MgAg$_2$GeTe$_4$ [I$\bar{4}$] by r²SCAN => net magnetic moment μ 0.00 μ_B/atom
Cd₂AsBr [I4̄2d] by r2SCAN+rVV10 => net magnetic moment μ 0.00 μ_B/atom
HgS$_2$ [Pa$\bar{3}$] by HSE => net magnetic moment μ 0.00 μ_B/atom
Zn2GeSe4 [I-42m] by r²SCAN => net magnetic moment μ 0.00 μ_B/atom
SmIr₃P (samarium iridium phosphide) [I4mm] by r²SCAN (remark: 4f moments left out) => net magnetic moment μ 0.00 μ_B/atom
thiospinel Co$_2$CuS$_4$ by r²SCAN => net magnetic moment μ 0.00 μ_B/atom
TbSeO$_3$I [Pnma] by r2SCAN+rVV10 (remark: 4f moments left out) => net magnetic moment μ 0.00 μ_B/atom
Co$_3$Cu$_3$Te$_2$O$_{12}$ [I2$_1$3] by r2SCAN+U (remark: the magnetic order is undecided) => net magnetic moment μ 0.30 μ_B/atom
TaBaO$_3$ [Pm$\bar{3}$m] by r²SCAN => net magnetic moment μ 0.00 μ_B/atom
gamma-LiBO$_2$ by r²SCAN => net magnetic moment μ 0.00 μ_B/atom
ordered CdSn$_{0.5}$Ge$_{0.5}$As$_{0.125}$P$_{1.875}$ [P1] by r2SCANh => net magnetic moment μ 0.00 μ_B/atom
Cd$_2$OS [I$\bar{4}$2d] by r2SCAN+rVV10 => net magnetic moment μ 0.00 μ_B/atom